rMS-RPBEl gives the Ca-Au-Al compound CaAuAl (Pnma) a calculated band gap of 0.00 eV.

HSE06 predicts that Al4 Ga2 P3 Sb3 (P-4m2) (-1.2% biaxial strain in the (001) plane) has a lattice constant a of 4.052 Å, a lattice constant c of 17.67 Å, a density of 4.038 g/cm³, a mean distance to the nearest neighbour of 2.459 Å, a shortest distance from Ga to its first shell of neighbours of 2.419 Å and a longest distance from Ga to its first shell of neighbours of 2.594 Å.

PBEsol predicts that ZnLuAlSe4 (zinc lutetium aluminum selenide) (I-4) has a lowest optical phonon at the zone centre (negative if imaginary) of 59.62 cm⁻¹.

PBEsol gives double perovskite MgLa2GeO6 (-3% biaxial strain in the (0001) plane) a volume of 11.2 Å³/atom.

TASK gives In2PbMnCl6 (indium lead manganese chloride) (R-3) a largest spin moment on one atom of 4.535 μB.

mTASK predicts that the Mn-Cu-Ga compound MnCu2Ga (P4/mmm) has a density of states within about 0.4 eV of the Fermi level of 0.284 states/eV per atom and a largest spin moment on one atom of 3.880 μB.

HSEsol predicts that C16H14IN3Te2 (P1) has a calculated band gap of 2.77 eV.

rev-vdW-DF2 predicts that Nb3TeI7 (P3m1) (+1.6% uniaxial strain along [11-20], other dimensions held) has an energy relative to the unstrained cell of 1.894 meV/atom and a uniaxial stress, positive in tension of 1.277 GPa.

EAM (force field) predicts that the Ni-Pt-Cu compound Ni4Pt4Cu (I4/mmm) (-3% biaxial strain in the (110) plane) has an energy relative to the unstrained cell of 12.13 meV/atom and a mean in-plane stress, positive in tension of -5.516 GPa.

SevenNet-0 (machine-learned potential) predicts that BaTiRuO6 (barium titanium ruthenium oxide) (P-31m) has an energy of formation of -2.06 eV/atom.

RPA@r2SCAN gives LaTiP2 (lanthanum titanium phosphide) (R-3m) an energy of formation of -1.31 eV/atom.

M11 predicts that InScAl2N4 (indium scandium aluminum nitride) (I-4m2) (on the lattice of YScAl2N4) has a calculated smallest direct gap of 8.035 eV.

MS0 predicts that SnBiS (tin bismuth sulfide) (C2/m) (remark: doubtful: it includes the strain energy of another functional's geometry) has an energy of formation of -0.11 eV/atom.

PBEsol predicts that Ba2Pd6GaAs (barium palladium gallium arsenide) (R-3m) (-1.5% uniaxial strain along [0001], other dimensions held) has an energy relative to the unstrained cell of 1.798 meV/atom and a uniaxial stress, positive in tension of -1.828 GPa.

PBEsol gives ZrCo6Si6 (P6/mmm) (+1.12% shear strain between [1-100] and [0001]) a density of states within about 0.4 eV of the Fermi level of 0.642 states/eV per atom, an energy relative to the unstrained cell of 0.586 meV/atom and a shear stress of 1.433 GPa.

r2SCAN+rVV10 predicts that CdSnO2 (Imma) (remark: doubtful: it includes the strain energy of another functional's geometry) has an energy of formation of -1.18 eV/atom.